Crystal & System & Functional & Remark & Result \\
\hline
bare RuAl(110) & ordered monolayer of the thiol C12H23F3S (R-SH → RS* + ½ H2, R = 12,12,12-trifluorododecyl), 3.19 molecules per nm², 2 per cell & BEEF-vdW on rev-vdW-DF2 geometries & not checked against measurements; r2SCAN+rVV10's magnetism here may be an artefact & energy change per molecule on reaction of the gas with the uncoated surface (negative if energy is released) -2.52 eV; work function of the bare surface 4.91 eV \\
clean rutile GeO$_2$ (110) surface & ordered monolayer of the sulfonic acid C18H38O3S (R-SO3H → RSO3* + H*, R = octadecyl, H* on a surface anion) & optB88-vdW on rev-vdW-DF2 geometries & not checked against measurements; sensitive to the slab's thickness; a small difference, which magnifies errors & ΔE per added molecule (2.80 → 3.74 molecules/nm², ΔE < 0 favorable) -3.3 eV \\